Simulation summary

When an In atom (bonded to 6 O; 3.49 Å from the defect) at an O vacancy holding one H (charge +1; as H on metal; the missing O was bonded to 1 In, 2 Ga and 1 Zn; nearest metals Ga at 1.9 Å, In at 2.4 Å, Zn at 2.5 Å, Ga at 2.6 Å and Ga at 3.5 Å) in amorphous In-Ga-Zn-O (In:Ga:Zn = 3:2:1) is calculated with DFT (r2SCAN) (remark: not checked against measurements; a learned potential made the glass; without the cell's charged background, about 0.2 eV higher per unit of positive charge; with the core hole its sign may differ), the initial-state In 1s binding-energy shift (relative to its element's mean in the defect-free film) is 0.27 eV and the initial-state In 1s binding-energy shift (relative to the same atom without the defect) is 0.10 eV.
When an In atom (bonded to 5 O; to 6 O without the defect; 2.52 Å from the defect) at an O vacancy holding one H (charge +1; as H on metal; the missing O was bonded to 1 In and 2 Ga; nearest metals Ga at 1.6 Å, In at 2.5 Å, Ga at 2.8 Å, Ga at 2.8 Å and In at 3.2 Å) in amorphous In-Ga-Zn oxide (In:Ga:Zn = 2:3:1) is calculated with DFT (r2SCAN) (remark: not checked against measurements; a learned potential made the glass; includes a lasting rearrangement of the glass; without the cell's charged background, about 0.2 eV higher per unit of positive charge; with the core hole its sign may differ), the initial-state In 1s binding-energy shift (relative to its element's mean in the defect-free film) is 0.37 eV and the initial-state In 1s binding-energy shift (relative to the same atom without the defect) is 0.23 eV.
When an In atom (bonded to 5 O; to 6 O without the defect; 2.31 Å from the defect) at an O vacancy (charge +2; the missing O was bonded to 4 In; nearest metals In at 1.8 Å, In at 2.3 Å, In at 2.5 Å, In at 2.8 Å and Ga at 3.5 Å) in amorphous In-Ga oxide (In:Ga = 2:1) is calculated with DFT (r2SCAN) (remark: not checked against measurements; a learned potential made the glass; includes a lasting rearrangement of the glass; without the cell's charged background, about 0.2 eV higher per unit of positive charge; with the core hole its sign may differ), the initial-state In 1s binding-energy shift (relative to its element's mean in the defect-free film) is 0.34 eV and the initial-state In 1s binding-energy shift (relative to the same atom without the defect) is 0.41 eV.
We ran DFT (r2SCAN) on an In atom (bonded to 6 O; 2.60 Å from the defect) at interstitial H (charge -1; as a hydroxyl; nearest metals Zn at 2.4 Å, Ga at 2.4 Å, In at 2.6 Å, In at 2.8 Å and Zn at 3.0 Å) in amorphous In-Ga-Zn-O (In:Ga:Zn = 2:1:3) (remark: not checked against measurements; a learned potential made the glass; metals trap two of the electrons, and in HSE06 such forms are almost never as stable as charge +1; without the cell's charged background, about 0.2 eV higher per unit of positive charge; with the core hole its sign may differ) and found that its initial-state In 1s binding-energy shift (relative to its element's mean in the defect-free film) is 0.07 eV and its initial-state In 1s binding-energy shift (relative to the same atom without the defect) is 0.11 eV.
When an In atom (bonded to 5 O and 1 H; to 6 O without the defect; 2.16 Å from the defect) at an O vacancy holding two H (charge +2; as one H on metal and a hydroxyl; the missing O was bonded to 4 In; nearest metals In at 2.2 Å, In at 2.2 Å, In at 2.2 Å, In at 2.7 Å and In at 3.8 Å) in amorphous In-Ga mixed oxide with a molar In-to-Ga ratio of 3:1 is calculated with DFT (r2SCAN) (remark: not checked against measurements; a learned potential made the glass; without the cell's charged background, about 0.2 eV higher per unit of positive charge; with the core hole its sign may differ), the initial-state In 1s binding-energy shift (relative to its element's mean in the defect-free film) is 0.50 eV and the initial-state In 1s binding-energy shift (relative to the same atom without the defect) is 0.56 eV.